First-principles data

With r2SCAN+rVV10, we obtain for a surface N atom (bonded to H and Si, and to Si of the adsorbate; donating an H bond to N; level with the adsorbate-free surface's top heavy atom) beside the adsorbed product of the step N-Si(SiCl3)Cl2* + N2H4 → N-Si(SiCl3)Cl(NHNH2)* + HCl (earlier: Si2Cl6 binds at N-H and loses Cl as HCl; SiCl3 = trichlorosilyl) on β-Si3N4(0001) surface with 6.0 NH2 and 6.0 NH groups per nm² (adsorbed at a surface density of 0.67 × 10¹⁴ per cm²) (remark: the product may have lower forms) an interatomic distance between bonded N and H atoms of 1.03 Å, an interatomic distance between bonded N and Si atoms of 1.74 Å, a length of the N-Si bond to the adsorbed species of 1.67 Å and a H-bond distance between its own H and the accepting N atom of 1.88 Å.
Calculations on an N atom (in H3N2; bonded to H and N, and to 3 Ti of the surface) of the adsorbed product of the step N2H4 → NHNH2* + H* (N2H4 dissociates at a bond to H) on uncovered (0001) face of titanium (adsorbed at a surface density of 0.84 × 10¹⁴ per cm²) with r2SCAN+rVV10 (remark: the product may have lower forms) yield an interatomic distance between bonded N and H atoms of 1.02 Å, a bond distance R(N–N) of 1.46 Å, a shortest N–Ti bond length to the surface of 2.15 Å, a longest adsorbate–surface N–Ti bond of 2.52 Å and a height relative to the topmost heavy atom of the surface before adsorption of 1.5 Å.
With r2SCAN+rVV10, we obtain for a surface N atom (bonded to 2 H and Si, and to C of the adsorbate; donating an H bond to N; 0.6 Å below the adsorbate-free surface's top heavy atom) beside intact adsorbed acetone on amorphous Si2N2O surface with NH2, OH and NH densities of 1.7, 3.4 and 3.4 nm⁻², respectively (adsorbed at a surface density of 0.85 × 10¹⁴ per cm²) (remark: one small patch, and a learned potential made the glass; the surface is metastable, as it has a lower form) an interatomic distance between bonded N and H atoms of 1.02 Å, an interatomic distance between bonded N and Si atoms of 2.09 Å, a length of the N-C bond to the adsorbed species of 1.48 Å and a H-bond distance between its own H and the accepting N atom of 2.17 Å.
Calculations on an N atom (in NH; bonded to H, and to C and Si of the surface; accepting an H bond from O, donating an H bond to O) of reacted NH (turned into CH4N (with CH3 from the slab, on Si)) on SiO2(101) (α-cristobalite, OSiMe3: 2.4 nm⁻², OH: 2.4 nm⁻²) (adsorbed at a surface density of 0.61 × 10¹⁴ per cm²) with r2SCAN+rVV10 (remark: one of several forms of this termination; other products may be lower) yield an interatomic distance between bonded N and H atoms of 1.02 Å, a bond length between adsorbate N and surface C of 1.47 Å, a bond length between adsorbate N and surface Si of 1.75 Å, a H···A distance as acceptor A in O–H···A of 1.67 Å, a H-bond distance between its own H and the accepting O atom of 2.27 Å and a height relative to the topmost heavy atom of the surface before adsorption of -2.0 Å.